Computed values

According to r2SCAN+rVV10, P42/nmc tetragonal ZrO₂, Y on 12.5% of cation sites, compensating O vacancies on 3.12% of O sites (on a (111) polar-phase template at -2% epitaxial strain, in its own energetically favored orientation, one Zr₂₈Y₄O₆₂ quasirandom configuration) has a mean Bader charge of Y of 2.26 e, a mean Bader charge of Zr of 2.69 e and a mean Bader charge of O of -1.36 e. According to r2SCAN+rVV10, polar orthorhombic (Pca21) Hf0.5Zr0.5O2 with Y on 6.25% of the cation sites and compensating vacancies on 1.56% of the O sites ((001) film at -2% biaxial strain, one quasi-random Hf15Zr15Y2O63 cell) has a mean Bader charge of Y of 2.23 e, a mean Bader charge of Hf of 2.72 e, a mean Bader charge of Zr of 2.68 e and a mean Bader charge of O of -1.36 e. According to r2SCAN+rVV10, Y-substituted polar orthorhombic HfO₂ with Y on 12.5% of cation sites and 3.12% of the O sites vacant to compensate it (unstressed, disorder represented by a single Hf₂₈Y₄O₆₂ quasirandom cell) has a mean Bader charge of Y of 2.25 e, a mean Bader charge of Hf of 2.72 e and a mean Bader charge of O of -1.37 e. At the r2SCAN+rVV10 level, P42/nmc tetragonal Hf₀.₅Zr₀.₅O₂, Y on 12.5% of cation sites, compensating O vacancies on 3.12% of O sites (on a (111) polar-phase template at 0% epitaxial strain, in its own energetically favored orientation, one Hf₁₄Zr₁₄Y₄O₆₂ quasirandom configuration) (remark: the tetragonal cell is distorted, and is tetragonal only on average) shows a mean Bader charge of Y of 2.26 e, a mean Bader charge of Hf of 2.72 e, a mean Bader charge of Zr of 2.69 e and a mean Bader charge of O of -1.37 e. At the r2SCAN+rVV10 level, Y-substituted polar orthorhombic ZrO₂ with Y on 6.25% of cation sites and 1.56% of the O sites vacant to compensate it (on a (001) polar-phase template at -2% epitaxial strain, in its own energetically favored orientation, one Zr₃₀Y₂O₆₃ quasirandom configuration) shows a mean Bader charge of Y of 2.24 e, a mean Bader charge of Zr of 2.68 e and a mean Bader charge of O of -1.35 e. At the r2SCAN+rVV10 level, antipolar Hf₀.₅Zr₀.₅O₂ (orthorhombic, Pbca, No. 61) with cation-site occupancies of 6.25% Y and 6.25% Ga and a compensating O-site vacancy fraction of 3.12% (unstressed, disorder represented by a single Hf₁₄Zr₁₄Y₂Ga₂O₆₂ quasirandom cell) shows a mean Bader charge of Y of 2.25 e, a mean Bader charge of Hf of 2.72 e, a mean Bader charge of Zr of 2.68 e, a mean Bader charge of Ga of 2.00 e and a mean Bader charge of O of -1.36 e. According to r2SCAN+rVV10, ZrO₂:Y,F (P21/c monoclinic) with 3.12% cation-site Y and 1.56% anion-site F (unstressed, disorder represented by a single Zr₃₁YO₆₃F quasirandom cell) has a mean Bader charge of Y of 2.25 e, a mean Bader charge of Zr of 2.68 e, a mean Bader charge of O of -1.34 e and a mean Bader charge of F of -0.81 e. According to r2SCAN+rVV10, polar Pca2₁ ZrO₂ with cation-site fractions of 3.12% Y and 3.12% V (unstressed, disorder represented by a single Zr₃₀YVO₆₄ quasirandom cell) has a mean Bader charge of Y of 2.25 e, a mean Bader charge of Zr of 2.69 e, a mean Bader charge of V of 2.36 e and a mean Bader charge of O of -1.33 e. At the r2SCAN+rVV10 level, tetragonal P42/nmc HfO₂ with Y substituting 12.5% of the cation sites and F substituting 6.25% of the anion sites (unstressed, disorder represented by a single Hf₂₈Y₄O₆₀F₄ quasirandom cell) (remark: the tetragonal cell is distorted, and is tetragonal only on average) shows a mean Bader charge of Y of 2.27 e, a mean Bader charge of Hf of 2.74 e, a mean Bader charge of O of -1.37 e and a mean Bader charge of F of -0.81 e. At the r2SCAN+rVV10 level, m-HfO₂ (space group P21/c) with substitutional Y at 6.25% and Sc at 6.25% of cation sites plus charge-compensating vacancies at 3.12% of O sites (unstressed, disorder represented by a single Hf₂₈Y₂Sc₂O₆₂ quasirandom cell) shows a mean Bader charge of Y of 2.25 e, a mean Bader charge of Hf of 2.72 e, a mean Bader charge of Sc of 2.10 e and a mean Bader charge of O of -1.37 e. At the r2SCAN+rVV10 level, polar Pca2₁ ZrO₂ with cation-site fractions of 6.25% Y and 6.25% Ta ((001) film, -2% biaxial strain, one Zr₂₈Y₂Ta₂O₆₄ SQS) shows a mean Bader charge of Y of 2.24 e, a mean Bader charge of Zr of 2.69 e, a mean Bader charge of Ta of 3.04 e and a mean Bader charge of O of -1.34 e. According to r2SCAN+rVV10, (Y, Nb)-codoped t-ZrO₂ (P42/nmc) with dopants on 12.5% and 12.5% of cation sites, respectively (unstressed, disorder represented by a single Zr₂₄Y₄Nb₄O₆₄ quasirandom cell) has a mean Bader charge of Y of 2.27 e, a mean Bader charge of Zr of 2.70 e, a mean Bader charge of Nb of 2.83 e and a mean Bader charge of O of -1.33 e. At the r2SCAN+rVV10 level, the tetragonal P42/nmc phase of ZrO₂ with Y (6.25% of cation sites) and Ga (6.25% of cation sites), charge-balanced by vacancies on 3.12% of the O sublattice (unstressed, disorder represented by a single Zr₂₈Y₂Ga₂O₆₂ quasirandom cell) shows a mean Bader charge of Y of 2.27 e, a mean Bader charge of Zr of 2.69 e, a mean Bader charge of Ga of 1.99 e and a mean Bader charge of O of -1.35 e. At the r2SCAN+rVV10 level, Y,Ge-codoped polar orthorhombic (Pca2_1) Hf₀.₅Zr₀.₅O₂ with Y on 6.25% and Ge on 3.12% of the cation sites and compensating vacancies on 1.56% of the O sites (unstressed, disorder represented by a single Zr₁₅Hf₁₄Y₂GeO₆₃ quasirandom cell) shows a mean Bader charge of Y of 2.25 e, a mean Bader charge of Hf of 2.73 e, a mean Bader charge of Zr of 2.69 e, a mean Bader charge of Ge of 2.48 e and a mean Bader charge of O of -1.36 e. At the r2SCAN+rVV10 level, yttrium and tantalum co-doped ZrO₂, antipolar orthorhombic phase (Pbca), at 12.5% and 12.5% of cation sites, respectively (unstressed, disorder represented by a single Zr₂₄Y₄Ta₄O₆₄ quasirandom cell) shows a mean Bader charge of Y of 2.25 e, a mean Bader charge of Zr of 2.69 e, a mean Bader charge of Ta of 3.03 e and a mean Bader charge of O of -1.34 e. According to r2SCAN+rVV10, polar Pca2₁ HfO₂ with cation-site fractions of 6.25% Y and 6.25% Ta ((001) film, -2% biaxial strain, one Hf₂₈Y₂Ta₂O₆₄ SQS) has a mean Bader charge of Y of 2.24 e, a mean Bader charge of Hf of 2.72 e, a mean Bader charge of Ta of 3.04 e and a mean Bader charge of O of -1.36 e. According to r2SCAN+rVV10, Y,Sc-codoped polar orthorhombic (Pca2_1) HfO₂ with Y on 3.12% and Sc on 3.12% of the cation sites and compensating vacancies on 1.56% of the O sites (unstressed, disorder represented by a single Hf₃₀YScO₆₃ quasirandom cell) has a mean Bader charge of Y of 2.25 e, a mean Bader charge of Hf of 2.73 e, a mean Bader charge of Sc of 2.10 e and a mean Bader charge of O of -1.37 e. According to r2SCAN+rVV10, m-HfO₂ (space group P21/c) with substitutional Y at 12.5% and Ti at 6.25% of cation sites plus charge-compensating vacancies at 3.12% of O sites (unstressed, disorder represented by a single Hf₂₆Y₄Ti₂O₆₂ quasirandom cell) has a mean Bader charge of Y of 2.24 e, a mean Bader charge of Hf of 2.71 e, a mean Bader charge of Ti of 2.32 e and a mean Bader charge of O of -1.36 e. At the r2SCAN+rVV10 level, the tetragonal P42/nmc phase of ZrO₂ with Y (6.25% of cation sites) and Ce (3.12% of cation sites), charge-balanced by vacancies on 1.56% of the O sublattice (unstressed, disorder represented by a single Zr₂₉Y₂CeO₆₃ quasirandom cell) shows a mean Bader charge of Y of 2.26 e, a mean Bader charge of Zr of 2.69 e, a mean Bader charge of Ce of 2.42 e and a mean Bader charge of O of -1.35 e. At the r2SCAN+rVV10 level, the tetragonal P42/nmc phase of HfO₂ with 6.25% of its cations replaced by Y, one adjacent cation plane after another along the c axis of the polar phase, and 1.56% of its O atoms removed for charge neutrality (Hf₃₀Y₂O₆₃ cell at its equilibrium lattice parameters) shows a mean Bader charge of Y of 2.26 e, a mean Bader charge of Hf of 2.74 e and a mean Bader charge of O of -1.37 e. According to r2SCAN+rVV10, m-Hf₀.₅Zr₀.₅O₂ (space group P21/c) with substitutional Y at 3.12% and Sc at 3.12% of cation sites plus charge-compensating vacancies at 1.56% of O sites (unstressed, disorder represented by a single Hf₁₅Zr₁₅YScO₆₃ quasirandom cell) has a mean Bader charge of Y of 2.24 e, a mean Bader charge of Hf of 2.72 e, a mean Bader charge of Zr of 2.68 e, a mean Bader charge of Sc of 2.09 e and a mean Bader charge of O of -1.35 e. At the r2SCAN+rVV10 level, P21/c HfO₂ with 6.25% of the cations replaced by Y and 6.25% by Nb (on a (001) polar-phase template at -2% epitaxial strain, in its own energetically favored orientation, one Hf₂₈Y₂Nb₂O₆₄ quasirandom configuration) shows a mean Bader charge of Y of 2.23 e, a mean Bader charge of Hf of 2.71 e, a mean Bader charge of Nb of 2.88 e and a mean Bader charge of O of -1.35 e. According to r2SCAN+rVV10, P21/c ZrO₂ with 3.12% of the cations replaced by Y and 3.12% by Ta (unstressed, disorder represented by a single Zr₃₀YTaO₆₄ quasirandom cell) has a mean Bader charge of Y of 2.24 e, a mean Bader charge of Zr of 2.68 e, a mean Bader charge of Ta of 3.03 e and a mean Bader charge of O of -1.34 e. At the r2SCAN+rVV10 level, HfO₂:Y,F (P21/c monoclinic) with 6.25% cation-site Y and 3.12% anion-site F (unstressed, disorder represented by a single Hf₃₀Y₂O₆₂F₂ quasirandom cell) shows a mean Bader charge of Y of 2.25 e, a mean Bader charge of Hf of 2.72 e, a mean Bader charge of O of -1.36 e and a mean Bader charge of F of -0.81 e. According to r2SCAN+rVV10, tetragonal (P42/nmc) HfO2 with Y on 3.12% of the cation sites and Nb on 3.12% of the cation sites (stress-free, one quasi-random Hf30YNbO64 cell) has a mean Bader charge of Y of 2.26 e, a mean Bader charge of Hf of 2.74 e, a mean Bader charge of Nb of 2.84 e and a mean Bader charge of O of -1.36 e.